HSE06 hybrid DFT run on CaO₃Sn (Pnma, no. 62) finished: calculated E_g^dir = 4.33 eV, crystal density = 5.57 g/cm^3, formation energy ΔE_cp relative to the most competing phases = -9 meV per atom; vs experiment: density = 5.572 g/cm³ (perovskite type, X-ray cell volume)
HSE06 (on a learned potential's structures, which DFT didn't relax again where its forces were small, with any size correction from that potential's own relaxations, and in HSE06's lattice) run on 2H-SiC (P63mc) finished: HSE06 migration barrier of interstitial Cu along the lowest-energy path = 1.24 eV
r²SCAN+rVV10 run on BeHgTe₂ (P-42c, no. 112) finished: bulk elastic modulus = 51 GPa
DD-r²SCANH run on AlBeCaN₄P (P3₁, no. 144) finished: calculated E_g = 5.76 eV
r2SCAN meta-GGA run on NbPSi (Pnma, no. 62) finished: crystal density = 5.58 g/cm^3, formation energy ΔE_cp relative to the most competing phases = 56 meV per atom, cohesive energy = 5.51 eV per atom, DOS(E_F) = 0.15 per eV per atom
r2SCAN meta-GGA run on In₃₂PbS₃₁Sn₈ (R3, no. 146) finished: formation energy from the elements = -0.62 eV per atom
r2SCAN meta-GGA run on La₂NS (R-3m, no. 166) finished: formation energy from the elements = -1.99 eV per atom
G₀W₀@r²SCAN run on Ba₂HgSe₂ (P4₂/mcm, no. 132), start: r²SCAN finished: smallest direct quasiparticle gap from G0W0 on top of r2SCAN = 2.35 eV, difference between the direct and fundamental band gaps (G0W0 from r2SCAN) = 0.00 eV
r²SCAN+U run on Cu2Be3O5 (I-4m2), (102) surface (remark: may be polar) finished: surface energy per unit area = 1.45 J m⁻²
r²SCAN+rVV10 run on CuIn₂LiS₄ (I-4, no. 82) finished: formation energy from the elements = -0.87 eV per atom
r²SCAN+U run on Ca₅Mn₂O₈ (Immm, no. 71) finished: bulk elastic modulus = 120 GPa
r²SCAN+rVV10 run on F₂₄P₈PtRu (011) (Amm2, no. 38) (remark: perhaps lowered by a distortion) finished: surface energy per unit area = 0.11 J m⁻²